Ti(N(CH3)2)2Cl adsorbed on N/Ti-terminated TiN(100) | RPBE//rev-vdW-DF2 (remark: the same calculation in rev-vdW-DF2 missed its lab check) | formation energy (against Ti(s), CH4(g), NH3(g), HCl(g) and H2(g)): 2.39 eV
the bcc Mo(110) / about 10 Å of melt-quenched Ta / bcc Mo(110) junction, the lowest in energy of 2 small samples, listed from the bottom up, close-packed rows parallel | r²SCAN (remark: a learned potential made the glass; the film has at least partly crystallized) | mean Bader charge of the interlayer's Ta atoms: 0.08 e
amorphous Al2O3 with 7.2 OH per nm², reaction O-H* + MoCl5 → O-MoCl4* + HCl at a full inhibitor layer of ethanethiol (bound by EtSH + OH* → C2H5S* + H2O; 4.5 per nm²), 1.11 nm² cell | HSE06-D3(BJ)//r²SCAN+rVV10 (remark: not checked against measurements; an unconfirmed saddle; one patch of a glass that a learned potential made; the slab has a lower form) | transition-state energy (relative to the separated reactants): 0.85 eV | activation barrier (from the adsorbed state): 2.16 eV | shift of the transition-state energy by the inhibitor (inhibited less uninhibited surface, each at its best site): 2.30 eV
amorphous ternary oxide containing indium and gallium in a mole ratio of 1 to 5, O atom (neighbours Ga at 1.87 Å (which has 3 O), Ga at 1.92 Å (4 O), In at 2.19 Å (5 O); 2.37 Å from the defect) at an O vacancy (charge +1; the missing O was bonded to 1 In and 3 Ga; nearest metals Ga at 1.9 Å, Ga at 2.2 Å, Ga at 2.3 Å, In at 2.5 Å and Ga at 3.4 Å) | r²SCAN (remark: not checked against measurements; a learned potential made the glass; this form is never the stable one in HSE06) | isotropic ¹⁷O hyperfine coupling: -80.0 MHz | principal ¹⁷O hyperfine value (smallest in size): -71.0 MHz | principal ¹⁷O hyperfine value (middle in size): -71.0 MHz | principal ¹⁷O hyperfine value (largest in size): -98.0 MHz
the reaction NH2* + O* → NH* + OH* on Ni-terminated δ-Ni2Si(100) (axes b < a < c) | rev-vdW-DF2 (remark: not checked against measurements) | reaction energy (each species adsorbed separately): 0.49 eV
reaction Rh(Me-amd)(CO)2* → Rh(Me-amd)(CO)* + CO* on Si-terminated MnP-type RhSi(011) (axes b < a < c), Me-amd: N,N'-dimethylacetamidinate | r²SCAN+rVV10//rev-vdW-DF2 (remark: the same calculation in rev-vdW-DF2 missed its lab check; the saddle has no imaginary mode on a rigid slab) | activation barrier from the adsorbed reactant: 0.89 eV | energy of the transition state relative to the gas-phase reactant: -3.11 eV
N-substituted SiGe (F-43m, 3.7% N occupancy on the Ge site, 8.7×10²⁰ cm⁻³), ordered alloy, neutral dopants in a periodic supercell, undoped r2SCAN lattice parameters, 3m site symmetry, without SOC | TASK on r²SCAN geometries (remark: not checked against measurements; another form is close in energy, and other methods may prefer it) | energy of the conduction valley at L relative to the band edge (undoped host): 0.541 eV
a-InGaZnO (In:Ga:Zn = 1:1:2), 11 non-hydroxyl O atoms (those within 4 Å of the defect) at interstitial H (charge +1; as a hydroxyl; nearest metals Zn at 2.5 Å, Zn at 2.6 Å, In at 2.8 Å, Zn at 2.8 Å and Zn at 2.9 Å) | r²SCAN (remark: not checked against measurements; a learned potential made the glass; without the cell's charged background, about 0.2 eV higher per unit of positive charge) | mean initial-state O 1s binding-energy shift (relative to the same atoms without the defect): 0.10 eV
detachment of (CH₃)₃CNH₂ from the Mo center of Mo((CH₃)₃CNH₂)(NH)* yielding Mo(NH)* and (CH₃)₃CNH₂* on the Mo/N termination of β-Mo₂N(001) | harmonic transition-state theory on rev-vdW-DF2 (remark: this method missed its lab check on barriers; no saddle, and the path may rise further) | log10 of the forward rate constant in s⁻¹ (200 °C): 8.0 | log10 of the forward rate constant in s⁻¹ (300 °C): 8.7 | log10 of the forward rate constant in s⁻¹ (400 °C): 9.2
Pca2_1 ZrO₂ (101) slab in vacuum (8 cation layers), polar direction c, 37 Å² surface cell with 1 H⁺ attached to the negative face and 1 Cl⁻ to the positive face | one-shot HSE06 on r²SCAN+rVV10 orbitals and geometries (remark: this method missed its lab check; sensitive to the arrangement of H; the k-mesh can miss a band edge) | ionisation energy (from the bulk band edge, polarization's positive face): 8.04 eV | ionisation energy (from the bulk band edge, polarization's negative face): 6.90 eV
the reaction AlI* → Al* + I* on Al/Ir-terminated IrAl(110) | harmonic transition-state theory on optB88-vdW//rev-vdW-DF2 (remark: the same calculation in rev-vdW-DF2 missed its lab check on barriers) | log10 of the forward rate constant in s⁻¹ (200 °C): 5.9 | log10 of the forward rate constant in s⁻¹ (300 °C): 7.0 | log10 of the forward rate constant in s⁻¹ (400 °C): 7.8 | log10 of the backward rate constant in s⁻¹ (300 °C, per site at unit coverages): 9.8 | log10 of the reaction probability per collision from the gas (300 °C): 0.0
N-terminated (101̄1) surface of ε-phase TaN with a layer of adsorbed O atoms, supercell area of 1.12 nm² | rev-vdW-DF2 (remark: not checked against measurements; the surface itself rearranges) | mean formation energy per adsorbate (7.1 per nm², against O2(g)): -4.01 eV | mean formation energy per adsorbate (10.7 per nm², against O2(g)): -3.59 eV